Calculated properties

## model 2 of the SiO2/Si(001) interface, Si dangling bond (backed by three Si, a centre of the Pb family) (charge 0; spin moment 1 μB; 1.1 Å into the Si from the interface; nearest its centre are Si at 0.0 Å, Si at 2.3 Å and Si at 2.4 Å) in a stack
PBEsol on HSE06 geometries results
remark: atoms' shifts narrowly missed their lab check; one small model of the interface
initial-state contribution to the defect-induced O 1s binding-energy shift of an atom 3.6 Å from the defect's center: -0.01 eV
mean defect-induced chemical shift of the silicon 2p binding energy (initial state, 2 atoms at 3.7 Å from the defect centre): 0.03 eV
initial-state contribution to the defect-induced Si 2p binding-energy shift of an atom 3.8 Å from the defect's center: 0.03 eV
mean defect-induced chemical shift of the silicon 2p binding energy (initial state, 2 atoms at 3.9 Å from the defect centre): 0.00 eV
mean defect-induced chemical shift of the silicon 2p binding energy (initial state, 2 atoms at 4.0 Å from the defect centre): 0.00 eV
initial-state contribution to the defect-induced O 1s binding-energy shift of an atom 4.0 Å from the defect's center: -0.01 eV

## monoclinic HfO2(010) between TiN(001) electrodes with 7.5 more O per nm², O vacancy (4.4 Å into the monoclinic HfO2(010) from the electrode's outer plane; nearest its centre are O at 2.0 Å, O at 2.1 Å and Hf at 2.2 Å) in a stack
PBEsol on r2SCAN geometries results
remark: atoms' shifts narrowly missed their lab check; one small model of the interface
initial-state contribution to the defect-induced O 1s binding-energy shift of an atom 2.0 Å from the defect's center: 0.74 eV
initial-state contribution to the defect-induced O 1s binding-energy shift of an atom 2.1 Å from the defect's center: 0.20 eV
initial-state contribution to the defect-induced Hf 4f binding-energy shift of an atom 2.2 Å from the defect's center: 0.51 eV
defect-induced Hf 4f BE shift without final-state effects (one atom 2.3 Å from the defect center, lower signed value of the 2 site types there): -0.03 eV
defect-induced ΔEB(Hf 4f) (initial state, one atom 2.3 Å from the defect center, higher of 2 distinct values there): 0.15 eV
defect-induced O 1s BE shift without final-state effects (one atom 2.5 Å from the defect center, lower signed value of the 2 site types there): 0.11 eV

## amorphous InGaZnO4 with an amorphous Al2O3 overlayer, Ga vacancy with added 2 H (charge +1; 2.0 Å into the amorphous InGaZnO4 from the interface; nearest its centre are H at 1.4 Å, O at 1.5 Å and O at 1.6 Å) in a stack
PBEsol on HSE06 geometries results
remark: atoms' shifts narrowly missed their lab check; one small model of the interface; includes a wider rearrangement of the stack; a lower structure may be missing
initial-state contribution to the defect-induced O 1s binding-energy shift of an atom 1.5 Å from the defect's center: 0.98 eV
initial-state contribution to the defect-induced O 1s binding-energy shift of an atom 1.6 Å from the defect's center: 0.81 eV
initial-state contribution to the defect-induced Ga 2p binding-energy shift of an atom 1.9 Å from the defect's center: 0.35 eV
initial-state contribution to the defect-induced Zn 2p binding-energy shift of an atom 2.4 Å from the defect's center: 0.12 eV
initial-state contribution to the defect-induced O 1s binding-energy shift of an atom 2.6 Å from the defect's center: -0.16 eV
initial-state contribution to the defect-induced O 1s binding-energy shift of an atom 3.0 Å from the defect's center: -0.46 eV